{"compound": "monoclinic ordered AgAlTe0.5Se1.5", "space_group": "C2", "method": "r2SCAN with independent particles and HSE06's gap, at 589 nm", "birefringence Δn at 589 nm for a photon energy below the direct gap": 0.067, "n at 589 nm (for ħω < direct E_g)": 2.72}